First-principles data

compound & space group & system & functional & result \\
\hline
GdFe$_{2}$B$_{2}$ (gadolinium iron boride) & I4/mmm, no. 139 & (101)-oriented surface, 10.0 Å slab & PBEsol+DMFT & largest lasting moment of a d shell in the paramagnet 0.468 μB; largest instantaneous moment of a d shell 1.790 μB; mass enhancement of the quasiparticles 1.503 \\
B1 MgSe & - & $\mathrm{Co_{Mg}}$, 1/27 substitution & PBEsol+DMFT & largest lasting moment of a d shell in the paramagnet 2.967 μB; largest instantaneous moment of a d shell 2.980 μB \\
BaCrNiAs2 & I-4m2 & neutral Cr-on-Ni antisite, 25-atom cell & PBEsol+DMFT & largest lasting moment of a d shell in the paramagnet 3.140 μB; largest instantaneous moment of a d shell 3.518 μB \\
Ni$_{6}$In$_{2}$C (nickel indium carbide) & Fm$\bar{3}$m, no. 225 & (111)-oriented surface, 4.3 Å slab & PBEsol+DMFT & largest lasting moment of a d shell in the paramagnet 0.094 μB; largest instantaneous moment of a d shell 1.031 μB; mass enhancement of the quasiparticles 1.417 \\
VCr$_{2}$AlB$_{4}$ (vanadium chromium aluminum boride) & Pmmm, no. 47 & $\mathrm{W_{Cr}}$, 1/8 substitution & PBEsol+DMFT & largest lasting moment of a d shell in the paramagnet 0.272 μB; largest instantaneous moment of a d shell 1.905 μB \\
MnFeRhSi & F-43m & - & PBEsol+DMFT & largest lasting moment of a d shell in the paramagnet 3.376 μB; largest instantaneous moment of a d shell 3.571 μB \\
AlCoAg$_{2}$F$_{7}$ weberite & - & - & PBEsol+DMFT & largest lasting moment of a d shell in the paramagnet 2.933 μB; largest instantaneous moment of a d shell 2.944 μB \\
Ru$_{2}$FeAl intermetallic & P4/mmm, no. 123 & $\mathrm{Hg_{Al}}$, 1/8 substitution & PBEsol+DMFT & largest lasting moment of a d shell in the paramagnet 2.435 μB; largest instantaneous moment of a d shell 2.707 μB \\
C15 Cr$_{2}$Ti & - & - & PBEsol+DMFT & largest lasting moment of a d shell in the paramagnet 0.103 μB; largest instantaneous moment of a d shell 1.990 μB \\
Cr$_{2}$AgS$_{4}$ (chromium silver sulfide) & I4$_{1}$/amd, no. 141 & - & PBEsol+DMFT & largest lasting moment of a d shell in the paramagnet 2.907 μB; largest instantaneous moment of a d shell 3.183 μB \\
cubic NiSrO$_{3}$ & - & $\mathrm{V_{Sr}}$ (q = 0), 40-atom supercell & PBEsol+DMFT & largest lasting moment of a d shell in the paramagnet 0.109 μB; largest instantaneous moment of a d shell 1.263 μB \\
VIn2AlO6 & R3 & - & PBEsol+DMFT & largest lasting moment of a d shell in the paramagnet 1.959 μB; largest instantaneous moment of a d shell 2.142 μB \\
VRu & - & (110) film, about 8 Å thick, with Cu for the outermost Ru & PBEsol+DMFT & largest lasting moment of a d shell in the paramagnet 2.089 μB; largest instantaneous moment of a d shell 2.697 μB \\
L12 GaFe$_{3}$ & - & $\mathrm{Co_{Ga}}$, 1/8 substitution & PBEsol+DMFT & largest lasting moment of a d shell in the paramagnet 1.658 μB; largest instantaneous moment of a d shell 2.260 μB \\
SrCuMnSe$_{3}$ (strontium copper manganese selenide) & Cmcm, no. 63 & - & PBEsol+DMFT & largest lasting moment of a d shell in the paramagnet 4.176 μB; largest instantaneous moment of a d shell 4.261 μB \\
MgLaNi$_{2}$As$_{2}$ (magnesium lanthanum nickel arsenide) & P$\bar{3}$m1, no. 164 & - & PBEsol+DMFT & largest lasting moment of a d shell in the paramagnet 0.079 μB; largest instantaneous moment of a d shell 0.940 μB; mass enhancement of the quasiparticles 1.255 \\